| formula | symmetry | system | method | WF [eV] |
|---|---|---|---|---|
| La6Ir2O | P21/c | (010) surface, ending in La over La and Ir | r²SCAN | 2.66 |
| (100) cubic Cu3 Sn1 surface | Pm-3m | CuSn termination above 2 Cu | r²SCAN | 4.62 |